Computed values

(11-20)-oriented Ta4AuSiC2 surface (P-6m2, hexagonal), 4.8 Å slab
functional: r2SCAN
electronic density of states near the Fermi level (within about 0.2 eV): 0.381 states/eV per atom

Ir2PdGa3 (P4/mmm, tetragonal)
functional: PBEsol
electronic density of states near the Fermi level (within about 0.2 eV): 0.245 states/eV per atom
isotropic shear modulus μ (Hill approximation): 60.99 GPa
VRH-averaged elastic modulus E: 166.7 GPa
C11: 356.5 GPa
C12: 106.4 GPa
C13: 177.5 GPa

(10-11)-oriented Ag2Cu2In surface (R-3m, rhombohedral), 10.0 Å slab
functional: LDA
electronic density of states near the Fermi level (within about 0.2 eV): 0.291 states/eV per atom

V5Ru2 (C2/m), (100) surface, 9.3 Å film
functional: r2SCAN+SOC
electronic density of states near the Fermi level (within about 0.2 eV): 0.993 states/eV per atom